DFT results

[B2GP-PLYP-D3(BJ)//ωB97X-D3(BJ)] gas-phase dissociative ionization e⁻ + Si(allyl)Me3 → Si(allyl)Me2 + CH3⁺ + 2 e⁻ (remark: not checked against measurements): 0 K thermochemical limit for the reaction = 13.61 eV
[PBEsol on r2SCAN+rVV10 geometries] freestanding (100)-oriented Hf0.5Zr0.5O2 thin film 6 cation layers thick, cut from the ferroelectric orthorhombic Pca2_1 phase, polar axis c, Hf and Zr in alternate planes, 1×2 cell, bare, doped with 2 Y for Hf and 1 O vacancy per 51 Å² cell, dopants in the middle layers (remark: not checked against measurements; the doped film is only metastable; its sign can depend on which middle layer the dopants took): dopant-induced change in the vacuum energy difference across the slab (surface with higher E_vac before doping minus the opposite surface) = -0.40 eV
[HSE06 ΔSCF on r2SCAN geometries] amorphous InGaZnO4, Ga atom (neighbours O at 1.82, 1.83, 1.98, 1.98 and 2.15 Å; nearest metal In at 3.03 Å; 2.52 Å from the defect) at interstitial H (charge +1; as a hydroxyl; nearest metals Ga at 2.5 Å, In at 2.7 Å, In at 2.8 Å, Ga at 3.1 Å and In at 3.1 Å) (remark: not checked against measurements; a learned potential made the glass; without the cell's charged background, about 0.2 eV higher per unit of positive charge): ΔE_B(Ga 2p) with respect to the pristine-film Ga average = 0.24 eV
[HSE06 on r2SCAN geometries (VASP)] Si (space group P63/mmc), interstitial He at the I3 (T2) stacking fault on (0001), charge 0, relative to its lowest site in the bulk (remark: not checked against measurements): site energy at 0.0 Å from the fault center with 6 Si neighbors = -0.003 eV
[DD-r2SCAN] 4H-silicon carbide, N incorporated on the C sublattice, ground-state structure at each charge state q (remark: not checked against measurements): relaxation volume ΔV_rel of the +1 charge state, Fermi energy at the valence band edge = -2.9 Å3, relaxation volume for q = +1, E_F at the CBM = -2.4 Å3, sensitivity of the defect formation energy to biaxial tensile strain in the (001) plane, charge state +1, electron chemical potential at the VBM = 38 meV/%, ∂E_form/∂ε for [100] uniaxial loading with free lateral relaxation, tensile strain positive, charge +1, Fermi energy at the VBM = 15 meV/%
[DFT-r2SCAN] amorphous oxide with a metal composition of In:Ga:Zn = 10:1:1, 11 non-hydroxyl O atoms (those within 4 Å of the defect) at interstitial H (charge -1; as a hydroxyl; nearest metals In at 2.6 Å, In at 2.6 Å, In at 2.8 Å, In at 2.9 Å and In at 3.0 Å) (remark: not checked against measurements; a learned potential made the glass; it may ionize in a larger cell; metals trap two of the electrons, and in HSE06 such forms are almost never as stable as charge +1; includes a lasting rearrangement of the glass; without the cell's charged background, about 0.2 eV higher per unit of positive charge): average initial-state O 1s core-level binding energy shift relative to the same atoms in the defect-free structure = -0.07 eV
[HSE06 + Boltzmann transport with a constant mean free path] ScNiSn (space group No. 62), relaxed using the r2SCAN functional, b the shortest axis and c the longest (remark: the same calculation in r2SCAN missed its lab check; so anisotropic that a polycrystal's value can lie far from the mean): ordinary Hall coefficient for B ∥ a and ω_cτ ≪ 1 at 295 K (R_H < 0 for electrons) = 5.75 ×10⁻¹⁰ m³/C, ordinary Hall coefficient for B ∥ b and ω_cτ ≪ 1 at 295 K (R_H < 0 for electrons) = 1.71 ×10⁻¹⁰ m³/C, low-field ordinary Hall coefficient R_H at 295 K for B ∥ c = 3.47 ×10⁻¹⁰ m³/C, low-field ordinary Hall constant at 295 K, averaged over field directions (positive if hole-like) = 3.64 ×10⁻¹⁰ m³/C
[RPBE on rescaled rev-vdW-DF2 geometries] single scandium solute atom on a substitutional site 4.4 Å below the (111) surface of iridium (remark: the same calculation in rev-vdW-DF2 missed its lab check on pure metals): substitutional formation energy E_form (Sc supplied by solid scandium, Ir removed to solid iridium) = -1.91 eV
[LAK on r2SCAN geometries] amorphous oxide with a metal composition of In:Ga:Zn = 3:1:2, O atom (neighbours Ga at 1.80 Å (which has 3 O), Zn at 1.98 Å (4 O), In at 2.12 Å (5 O); 2.98 Å from the defect) at an O vacancy (charge +1; the missing O was bonded to 1 In, 1 Ga and 2 Zn; nearest metals Ga at 2.0 Å, Zn at 2.1 Å, Zn at 2.3 Å, In at 2.6 Å and Ga at 3.3 Å) (remark: not checked against measurements; a learned potential made the glass; this form is never the stable one in HSE06): one-third of the trace of the ¹⁷O hyperfine tensor = -55.0 MHz, ¹⁷O hyperfine principal value (smallest in magnitude) = -38.6 MHz, ¹⁷O HFC tensor principal value of intermediate magnitude = -39.2 MHz, ¹⁷O HFC tensor principal value of greatest magnitude = -87.3 MHz
[transition-state theory on r2SCAN+rVV10] otherwise clean (001) surface of GaAs in the β2(2×4) structure, reaction AsH2* → AsH* + H* (decomposition of an adsorbed fragment; the group's H moves to a surface As atom that is three or more bonds from its site, and its As atom bonds to a surface Ga atom that is two bonds from its site) at a threefold atom at the trench's edge and the dimer atom that it bears (Ga-AsH2 and As-H), surface supercell of 2.55 nm² (remark: this method missed its lab check on barriers): log10 of the rate constant in s⁻¹ at 400 °C = 2.8, log10 of the rate constant in s⁻¹ at 550 °C = 4.6, log10 of the rate constant in s⁻¹ at 700 °C = 5.8
[transition-state theory on r2SCAN+rVV10] TiN (100), bare, MoO2Cl2 adsorbed on a full inhibitor layer of ethanol (bound by EtOH → C2H5O* + ½ H2; 6.7 per nm²), supercell area of 1.78 nm² (remark: not checked against measurements; its electronic state is in doubt; the adsorbed precursor is ionized, so this holds only at about one per cell; with estimated vibrations): activation energy for molecular desorption from the Arrhenius equation at 400 °C = 0.52 eV, log10 A (s⁻¹), molecular desorption, 400 °C = 16.4, log10(k_des/s⁻¹) for molecular desorption at 250 °C = 11.3, log10(k_des/s⁻¹) for molecular desorption at 400 °C = 12.5, log10(k_des/s⁻¹) for molecular desorption at 550 °C = 13.2
[transition-state theory on r2SCAN+rVV10] bare Cu(111), reaction RuO4 → RuO3* + O* at a full inhibitor layer of benzotriazole (bound by benzotriazole → C6H4N3* + ½ H2; 4.7 per nm²), less one molecule per cell,, 1.48 nm² cell, gas at 10 Pa (remark: not checked against measurements; from a constrained structure, not a true saddle; its electronic state is in doubt; the adsorbed precursor is ionized, so this holds only at about one per cell; the inhibitors move aside, over an unknown barrier; the rate leaves out the wait in a deeper state, so may be far too fast; the top may be a constrained point on the way into the layer; with estimated vibrations): log10 of the frequency factor for reaction of the adsorbed molecule in s⁻¹ at 250 °C = 12.1, log10 of the rate constant from the adsorbed state in s⁻¹ at 250 °C = 9.4
[DD-RSH-CAM (Thomas-Fermi range)] amorphous In-W-Zn oxide (In:W:Zn = 3:1:2) (remark: a learned potential made the glass; not checked against measurements; this method's gaps are too wide, to judge by measurements on In-Ga-Zn oxides; larger cells give narrower gaps): computed band gap including tail states = 4.47 eV
[transition-state theory on rev-vdW-DF2//r2SCAN+rVV10] β-Si3N4(0001) surface terminated with 6.0 OH nm⁻² and 6.0 NH nm⁻², reaction O-H* + HfCl4 → O-HfCl3* + HCl, 1.50 nm² supercell, gas pressure 10 Pa (remark: this method missed its lab check on sticking probabilities; a lower path may exist; includes a surface proton's move; the slab has a lower form): Arrhenius parameter E_a for the rate constant from the adsorbed state at 250 °C = 1.50 eV, log10 of the rate constant from the adsorbed state in s⁻¹ at 250 °C = -2.1
[RPBE//rev-vdW-DF2] the reaction Mo((CH3)3CN)2(N(CH3)2)2(g) + 3 H2(g) → Mo(s) + 4 HCN(g) + 8 CH4(g) (remark: this method missed its lab check, putting depositions too far uphill): E_elec(products) − E_elec(reactants) = -0.18 eV, free energy change of the reaction at 200 °C, 1 bar of each gas = -6.38 eV, free energy change of the reaction at 300 °C, 1 bar of each gas = -7.60 eV, free energy change of the reaction at 400 °C, 1 bar of each gas = -8.79 eV
[harmonic transition-state theory on rev-vdW-DF2] reaction Co(Me-amd)2* + H* → Co(Me-amd)* + HMe-amd* on Al/Co-terminated CoAl(110), HMe-amd: N,N'-dimethylacetamidine, Me-amd: N,N'-dimethylacetamidinate (remark: this method missed its lab check on barriers; the saddle has no imaginary mode on a rigid slab; the program warned about an electronic state; the saddle is only one stage's, and another may be higher; DFT didn't follow the whole path): log10 of the forward rate constant in s⁻¹ at 200 °C, per site at unit coverages = -10.1, log10 of the forward rate constant in s⁻¹ at 300 °C, per site at unit coverages = -6.2, log10 of the forward rate constant in s⁻¹ at 400 °C, per site at unit coverages = -3.4, common logarithm of the rate constant of the back reaction in s⁻¹ per site, at 300 °C and unit coverages = -0.1
[r2SCAN+rVV10] bare W(110) surface, Mo(CO)6 adsorbed on a full inhibitor layer of iodoethane (bound by EtI → C2H4* + I* + ½ H2; 2.7 per nm²), supercell area of 1.48 nm² (remark: not checked against measurements): E_ads of the molecule (negative = bound) = -0.46 eV
[scalar-relativistic r2SCAN] an isolated pair of neutral Pd and Re atoms, lowest electronic state found, relative to the separate atoms (remark: not checked against measurements): interatomic potential energy U(r) at r = 0.4 Å = 7758.8 eV, interatomic potential energy U(r) at r = 0.45 Å = 5363.9 eV, interatomic potential energy U(r) at r = 0.5 Å = 3793.1 eV, interatomic potential energy U(r) at r = 0.6 Å = 2047.4 eV, interatomic potential energy U(r) at r = 0.7 Å = 1170.7 eV, interatomic potential energy U(r) at r = 0.8 Å = 680.7 eV
[optB88-vdW//rev-vdW-DF2] decomposition Al(C2H5)Br2* → Al(C2H5)Br* + Br* over Al-terminated γ-TiAl(110) (remark: this method puts whole depositions too far uphill): energy change of the surface reaction, each species adsorbed on its own = 0.10 eV
[TASK] oxygen interstitial close to the amorphous Al2O3/amorphous InGa3Zn2O8 interface, site in a-Al2O3 at 2.9 Å from interface no. 2, coordinated by 4 Al in the +2 state and by 3 Al in the -2 state (remark: one site in one model; the same calculation in HSE06 missed its lab check): defect effective U parameter centered on charge state 0 = 1.48 eV, defect effective U parameter centered on charge state -1 = 0.21 eV
[binary-encounter-Bethe (BEB) theory on Hartree-Fock orbitals with an ωB97M-V threshold] gaseous Ti(CF3)(OMe)3, name: trimethoxo(trifluoromethyl)titanium (remark: not checked against measurements; Hartree-Fock's electronic state may differ from DFT's): total electron-impact ionization cross section at 12 eV = 0.152 Å², total electron-impact ionization cross section at 15 eV = 1.09 Å², total electron-impact ionization cross section at 20 eV = 3.91 Å², total electron-impact ionization cross section at 30 eV = 10.0 Å², total electron-impact ionization cross section at 50 eV = 16.3 Å², total electron-impact ionization cross section at 70 eV = 18.6 Å²
[DFT-r2SCAN] α-quartz SiO2 (space group P3221), F on O's site next to interstitial F, in its lowest form at each charge (remark: the pair may not be bound; not checked against measurements): (2−/0) CTL above the VBM = 6.17 eV, linear pressure coefficient of ε(0/-2) − E_VBM = -33 meV/GPa, d(E_C − E_T)/dp, 0/-2 level = 126 meV/GPa
[dielectric-dependent range-separated hybrid r2SCAN] I_P in free-standing monolayer phosphorene (remark: such values missed their lab check): (−/0) CTL above the VBM = 1.83 eV, (−/0) CTL below the CBM = 0.32 eV, vacuum-referenced (0/-1) charge transition level = -3.93 eV
[rev-vdW-DF2//r2SCAN+rVV10] m-HfO2(-111) fluorinated to 18.3 F per nm², ligand transfer F* + AlCl3 → Cl* + AlFCl2, which hands Cl to a top Hf atom (originally bonded to 5 F and 3 O), cell area 1.31 nm² (remark: r2SCAN+rVV10 missed its lab check on barriers; no saddle was found; other bonds change too; the starting site has a lower form; the surface is metastable, as it has a lower form): activation energy from the adsorbed state = 1.28 eV